Calculated properties

Calculations on Bi2Ga4S9 (P21/m) (no spin) with r2SCAN+rVV10 yield an E<sub>f</sub> of -0.62 eV per atom.
Calculations on Hf<sub>3</sub>B<sub>4</sub> (Immm) with PBEsol yield an E<sub>f</sub> of -0.91 eV per atom.
Calculations on 1T-rhodium ditelluride (P-3m1) with rev-vdW-DF2 yield an E<sub>f</sub> of -0.38 eV per atom.
With PBEsol, we obtain for Ti<sub>8</sub>CN<sub>4</sub> (P-4m2) an E<sub>f</sub> of -1.43 eV per atom.